Computed values

NaNbTe2 in P63/mmc | the study of doping limits (r2SCAN+rVV10, against HSE06's band edges) | E_pin(p-type) − E_VBM -1.00 eV | n-type doping limit below the CBM 0.96 eV
RbDy2CuS4 in Cmcm | the study of doping limits (r2SCAN+rVV10, against HSE06's band edges) | E_pin(p-type) − E_VBM -0.44 eV | n-type doping limit below the CBM 0.12 eV
K3InAs2 in Ibam | the study of doping limits (r2SCAN+rVV10, against HSE06's band edges) | E_pin(p-type) − E_VBM 0.18 eV | n-type doping limit below the CBM -0.56 eV
InSiSe3 in R-3 | the study of doping limits (r2SCAN+rVV10, against HSE06's band edges) | E_pin(p-type) − E_VBM 0.22 eV | n-type doping limit below the CBM -0.40 eV | larger of the n-type and p-type doping limits 0.22 eV
ZnSn3O7 in P63 | the study of doping limits (r2SCAN, against HSE06's band edges) | E_pin(p-type) − E_VBM 2.02 eV | n-type doping limit below the CBM 0.12 eV
HgCd3Te4 in I-42m | the study of doping limits (r2SCAN+rVV10, against HSE06's band edges) | E_pin(p-type) − E_VBM -0.22 eV | n-type doping limit below the CBM -0.10 eV
CsGaTe2 in I4/mcm | the study of doping limits (r2SCAN, against HSE06's band edges) | E_pin(p-type) − E_VBM -0.33 eV | n-type doping limit below the CBM 0.54 eV
CuAu2TaS4 in P-42m | the study of doping limits (r2SCAN, against HSE06's band edges) | E_pin(p-type) − E_VBM -0.68 eV | n-type doping limit below the CBM 1.12 eV
Sr3P2O in P4/mbm | the study of doping limits (r2SCAN+rVV10, against HSE06's band edges) | E_pin(p-type) − E_VBM 0.18 eV | n-type doping limit below the CBM -0.20 eV
LiCu2PS4 in I-42m | the study of doping limits (r2SCAN, against HSE06's band edges) | E_pin(p-type) − E_VBM -0.76 eV | n-type doping limit below the CBM 1.37 eV
Mg2GeTe4 in I-4 | the study of doping limits (r2SCAN+rVV10, against HSE06's band edges) | E_pin(p-type) − E_VBM 0.40 eV | n-type doping limit below the CBM 0.00 eV | doping limit (lesser of n-type and p-type) 0.00 eV
InGaS2 in Cmc21 | the study of doping limits (r2SCAN+rVV10, against HSE06's band edges) | E_pin(p-type) − E_VBM -0.03 eV | n-type doping limit below the CBM -0.19 eV | larger of the n-type and p-type doping limits -0.03 eV
LuZnAsO in R-3m | the study of doping limits (r2SCAN+rVV10, against HSE06's band edges) | E_pin(p-type) − E_VBM -1.03 eV | n-type doping limit below the CBM 0.49 eV
Cs6MgGe8 in Pa-3 | the study of doping limits (r2SCAN, against HSE06's band edges) | E_pin(p-type) − E_VBM 0.91 eV | n-type doping limit below the CBM 0.12 eV | doping limit (lesser of n-type and p-type) 0.12 eV
3R-CuAlO2 | the study of doping limits (r2SCAN, against HSE06's band edges) | E_pin(p-type) − E_VBM -1.52 eV | n-type doping limit below the CBM 1.29 eV
GaS in R-3m | the study of doping limits (r2SCAN+rVV10, against HSE06's band edges) | E_pin(p-type) − E_VBM -0.47 eV | n-type doping limit below the CBM 0.00 eV | larger of the n-type and p-type doping limits 0.00 eV
SnB2O5 in P21/c | the study of doping limits (r2SCAN, against HSE06's band edges) | E_pin(p-type) − E_VBM 1.76 eV | n-type doping limit below the CBM -1.16 eV
ZnIn2SnAs4 in I-42m | the study of doping limits (r2SCAN, against HSE06's band edges) | E_pin(p-type) − E_VBM 0.07 eV | n-type doping limit below the CBM -0.43 eV
In3AlO6 in R3 | the study of doping limits (r2SCAN, against HSE06's band edges) | E_pin(p-type) − E_VBM 1.15 eV | n-type doping limit below the CBM -1.10 eV
Ca2PI in R-3m | the study of doping limits (r2SCAN, against HSE06's band edges) | E_pin(p-type) − E_VBM 0.44 eV | n-type doping limit below the CBM -0.61 eV | larger of the n-type and p-type doping limits 0.44 eV
TiSiTe4 in Cmc21 | the study of doping limits (r2SCAN+rVV10, against HSE06's band edges) | E_pin(p-type) − E_VBM -0.27 eV | n-type doping limit below the CBM -0.05 eV
La2CdNiO6 in P21/c | the study of doping limits (r2SCAN, against HSE06's band edges) | E_pin(p-type) − E_VBM 0.59 eV | n-type doping limit below the CBM 0.58 eV | doping limit (lesser of n-type and p-type) 0.58 eV
RbSn in I41/acd | the study of doping limits (r2SCAN, against HSE06's band edges) | E_pin(p-type) − E_VBM -0.53 eV | n-type doping limit below the CBM -0.28 eV
PtSc6Cl10 in P-1 | the study of doping limits (r2SCAN+rVV10, against HSE06's band edges) | E_pin(p-type) − E_VBM -0.67 eV | n-type doping limit below the CBM -0.08 eV